At the PBE0-D3(BJ) on r2SCAN+rVV10 geometries level, the reaction Si-O + H2S → Si-SH + H-O of one molecule with one Si-O bond in glassy SiO2 (mean of representative bonds, n = 3) (remark: barely checked against measurements; a learned potential made the glass; probably about 0.2 eV too low, to judge by coupled cluster on molecules) shows a transition-state energy (relative to the free gas and the empty glass) of 2.00 eV and an activation barrier (from the molecule's lowest state beside the bond) of 2.09 eV.